Computed values

At the HSE06+SOC level, electrons in SrAl2(PO4)2F2 (P212121) shows a max. power factor/τ (T = 300 K) of 3.6 ×10¹⁰ W/(m K² s), a max. power factor/τ (T = 600 K) of 9.6 ×10¹⁰ W/(m K² s) and a max. power factor/τ (T = 900 K) of 15 ×10¹⁰ W/(m K² s).